Calculated properties

HSE06 at r2SCAN's lattice gives N on Si's site next to a vacancy of Si in diamond cubic Si (space group Fd-3m) (charge 0, Cs symmetry, local vibrational mode: the highest of 2) a harmonic wavenumber (64-site cell, one k-point) of 683 cm-1.
r2SCAN+rVV10 predicts that a gain peak (mostly the bend of NH bonded to two Si) in the infrared difference spectrum (after less before, reacting groups only, field normal to the surface, 20 cm-1 line width) of the step N-H* + SiMe3(NMe2) → N-SiMe2(NMe2)* + CH4 on (0001) face of beta-Si<sub>3</sub>N<sub>4</sub> carrying 6.0 NH<sub>2</sub> sites and 6.0 NH sites per nm² (slab model with a cell area of 1.5 nm²) (remark: such values missed their lab check in r2SCAN+rVV10; the product may have lower forms) has a harmonic wavenumber of 1257 cm-1.
rev-vdW-DF2 gives the band of the Si-O stretch of OH bonded to Si (mixed with the motion of the slab's own bonds; bend of OH bonded to Si; one mode per cell) at the reacting site before the step O-HfCl3* + NH3 → O-HfCl2(NH2)* + HCl (earlier: HfCl4 binds at O-H and loses Cl as HCl) on hydroxylated α-cristobalite SiO<sub>2</sub>(101) (single silanols, 4.9 OH/nm²) (slab model with a cell area of 1.6 nm²) (remark: such values missed their lab check in r2SCAN+rVV10) a harmonic wavenumber of 946 cm-1.
RPBE at r2SCAN's lattice predicts that an interstitial hydrogen atom (H<sub>i</sub>) in HfO<sub>2</sub> (space group Pca2<sub>1</sub>, orthorhombic) (charge -1, C1 symmetry, local vibrational mode: the highest of 3) has a harmonic wavenumber (96-site cell, one k-point) of 1581 cm-1.